When a neutral native In interstitial in In6Mg6Sr in C2/m (26 atoms per supercell) is calculated with r2SCAN, the density of states N(E) averaged over approximately E_F ± 0.4 eV is 0.333 states/eV per atom. When a neutral Ge-on-Si antisite defect in MoGeSi in P4/nmm (24 atoms per supercell) is calculated with LDA, the density of states N(E) averaged over approximately E_F ± 0.4 eV is 0.152 states/eV per atom. We ran r2SCAN on V3SrO8 in C2/m and found that its density of states N(E) averaged over approximately E_F ± 0.4 eV is 0.138 states/eV per atom, its spin polarisation in the vicinity of the Fermi level is 97.85 % and its highest spin moment of any atom is 0.790 μ_B. We ran r2SCAN on L12 SnNi3 in Pm-3m and found that its density of states N(E) averaged over approximately E_F ± 0.4 eV is 0.781 states/eV per atom. We ran r2SCAN+SOC on a neutral Si vacancy in Ca2Pd2Si in Fdd2 (30-atom cell) and found that its density of states N(E) averaged over approximately E_F ± 0.4 eV is 0.360 states/eV per atom. When the (100) surface of Hf2Ni2Sn in P42/mnm (14.0 Å film) is calculated with HISS, the density of states N(E) averaged over approximately E_F ± 0.4 eV is 0.402 states/eV per atom. When Sn substituting for In (next to 11 Au and 1 In) in Au8In3 in C2/m (1 in 9) is calculated with PBEsol, the density of states N(E) averaged over approximately E_F ± 0.4 eV is 0.278 states/eV per atom. When In3TiSc12 in P4/mmm is calculated with LDA, the density of states N(E) averaged over approximately E_F ± 0.4 eV is 1.451 states/eV per atom. When Ge substituting for Si in Zr2Si2TeSe in P4mm (1 in 8) is calculated with HSE06, the density of states N(E) averaged over approximately E_F ± 0.4 eV is 0.128 states/eV per atom. We ran PBEsol on a neutral vacancy on the Sn sublattice (site 4 of 6) in Sn3Ge3Si in Cm (42 atoms per supercell) (remark: doubtful) and found that its density of states N(E) averaged over approximately E_F ± 0.4 eV is 0.216 states/eV per atom. We ran LDA on V2Te in P4/nmm and found that its density of states N(E) averaged over approximately E_F ± 0.4 eV is 0.849 states/eV per atom. We ran r2SCAN on a neutral vacancy on the Ba sublattice (site 2 of 2) in Ba8Sb5Te in I-4 (28 atoms per supercell) and found that its density of states N(E) averaged over approximately E_F ± 0.4 eV is 0.827 states/eV per atom.